Simulation summary

[PET-OMat-S (machine-learned potential)] ZnY2SnS6 [P-6m2]: min. optical phonon freq. at Γ (imag. as negative) = -100.3 cm^-1
[PET-MAD-S 1.6 (machine-learned potential)] CuGaW2O8 [P2]: mean atomic volume = 10.7 Å^3/atom